According to HSE06 with spin–orbit coupling, Zr$_2$SeS$_3$ (Pmn2$_1$) has an intrinsic Seebeck coefficient at 900 K of 6 uV/K.
According to r²SCAN with HSE06 band edges, a Nb-for-Hf substitution in orthorhombic-I HfO$_2$ has a (+/0) thermodynamic transition level above the valence band edge of 4.01 eV, a (+/0) thermodynamic transition level below the conduction band edge of 1.96 eV and a (0/-) thermodynamic transition level below the conduction band edge of 1.45 eV.